* interface between Cu and ZnSe (110): r2SCAN with HSE06 band edges (remark: this method failed a lab check: a barrier's change between two contacts on one III–V crystal; this method failed a lab check: a barrier's change between two nitrides or other such compounds on Si or Ge) n-type Schottky barrier 0.959 eV, p-type Schottky barrier 1.33 eV [observed: Cu on ZnSe: Schottky barrier for electrons = 1.1 eV]
* cubic Cu (100)/orthorhombic Gd3GaO6 (110) contact: r2SCAN+rVV10 with HSE06 band edges (remark: this method failed a lab check: a barrier's change between two metals on one substrate; 4f levels left out) n-type Schottky barrier 2.09 eV, p-type Schottky barrier 3.24 eV